Calculated properties

r²SCAN predicts that an O atom (bonded to 1 In and 2 Ga; 2.37 Å from the defect) at an O vacancy (charge +2; the missing O was bonded to 1 In and 2 Ga; nearest metals Ga at 2.1 Å, Ga at 2.2 Å, In at 2.3 Å, Ga at 3.2 Å and In at 3.5 Å) in amorphous In-Ga mixed oxide with a molar In-to-Ga ratio of 2:1 (remark: such values missed their lab check; a learned potential made the glass) has a nuclear quadrupole coupling constant C_Q of ¹⁷O of 6.03 MHz and an asymmetry parameter η of the electric field gradient tensor of 0.54.